Calculated properties

| crystal | symmetry | system | theory | remark | result |
|---|---|---|---|---|---|
| orthorhombic ordered Hf0.5Zr0.5O2 | Cmmm | As incorporated on the O sublattice, on the 4g site with 1 Hf + 2 Zr neighbours at a mean 2.10 Å | DD-RSH-CAM | - | nearest-neighbour As–O distance, charge state +5 1.71 Å; As off-site displacement, q = +5 1.67 Å; nearest-neighbour As–O distance, charge state +3 1.79 Å; As off-site displacement, q = +3 1.59 Å; nearest-neighbour As–Hf distance, charge state -1 2.48 Å; As off-site displacement, q = -1 0.80 Å |
| monoclinic hafnia | P2_1/c | As incorporated on the O sublattice, on the 4e site with 3 Hf + 1 O neighbours at a mean 2.19 Å | DD-RSH-CAM | - | nearest-neighbour As–O distance, charge state +5 1.75 Å; As off-site displacement, q = +5 1.93 Å; nearest-neighbour As–O distance, charge state +3 1.79 Å; As off-site displacement, q = +3 1.37 Å; nearest-neighbour As–O distance, charge state +1 1.93 Å; As off-site displacement, q = +1 1.36 Å |
| trigonal yttrium oxyfluoride | - | interstitial As atom | DFT-r2SCAN | the guest may have taken a host atom's site | nearest-neighbour As–O distance, charge state +5 1.69 Å; nearest-neighbour As–O distance, charge state +3 1.81 Å; nearest-neighbour As–Y distance, charge state -3 2.52 Å |
| rhombohedral LN | R3c | interstitial As atom | DD-RSH-CAM | the guest may have taken a host atom's site | nearest-neighbour As–O distance, charge state +5 1.80 Å; nearest-neighbour As–O distance, charge state +3 1.81 Å; nearest-neighbour As–O distance, charge state +2 1.81 Å |
| ferroelectric lithium tantalate | R3c | As incorporated on the Ta sublattice | DFT-r2SCAN | - | nearest-neighbour As–O distance, charge state +1 1.80 Å; As off-site displacement, q = +1 0.16 Å; nearest-neighbour As–O distance, charge state 0 1.81 Å; As off-site displacement, q = 0 0.03 Å; nearest-neighbour As–O distance, charge state -2 1.87 Å; As off-site displacement, q = -2 0.20 Å |
| ceria (cerium dioxide) | Fm-3m | As incorporated on the Ce sublattice | DFT-r2SCAN | this charge state isn't settled | nearest-neighbour As–O distance, charge state -1 1.96 Å; As off-site displacement, q = -1 0.54 Å |
| wurtzite ZnO | P63mc | As on O's site | DD-RSH-CAM | - | nearest-neighbour As–O distance, charge state +3 1.79 Å; As off-site displacement, q = +3 1.34 Å; nearest-neighbour As–Zn distance, charge state +1 2.39 Å; As off-site displacement, q = +1 0.20 Å; nearest-neighbour As–Zn distance, charge state 0 2.32 Å; As off-site displacement, q = 0 0.12 Å |
| anatase TiO2 | I41/amd | As on O's site | DFT-r2SCAN | - | nearest-neighbour As–O distance, charge state +7 1.73 Å; As off-site displacement, q = +7 1.88 Å; nearest-neighbour As–O distance, charge state +5 1.79 Å; As off-site displacement, q = +5 2.15 Å; nearest-neighbour As–Ti distance, charge state -1 2.32 Å; As off-site displacement, q = -1 0.87 Å |
| beta-gallium(III) oxide | - | As incorporated on the Ga sublattice, on the 4i site with 6 O neighbours at a mean 2.00 Å | DFT-r2SCAN | - | nearest-neighbour As–O distance, charge state +2 1.82 Å; As off-site displacement, q = +2 0.03 Å; nearest-neighbour As–O distance, charge state 0 1.98 Å; As off-site displacement, q = 0 0.06 Å |
| tausonite (STO) | - | interstitial As atom | DFT-r2SCAN | - | nearest-neighbour As–O distance, charge state +5 1.68 Å; nearest-neighbour As–O distance, charge state +3 1.89 Å; nearest-neighbour As–O distance, charge state -1 1.86 Å |
| B-niobium(V) oxide | - | As incorporated on the O sublattice, on the 8f site with 2 Nb neighbours at a mean 1.94 Å | DFT-HSE06 | this charge state isn't settled | nearest-neighbour As–O distance, charge state +5 1.72 Å; As off-site displacement, q = +5 1.41 Å; nearest-neighbour As–O distance, charge state +3 1.79 Å; As off-site displacement, q = +3 1.23 Å; nearest-neighbour As–Nb distance, charge state -1 2.24 Å; As off-site displacement, q = -1 0.46 Å |
| rhombohedral perovskite LAO | - | As incorporated on the Al sublattice | DFT-r2SCAN | - | nearest-neighbour As–O distance, charge state +2 1.83 Å; As off-site displacement, q = +2 0.00 Å; nearest-neighbour As–O distance, charge state 0 2.05 Å; As off-site displacement, q = 0 0.00 Å |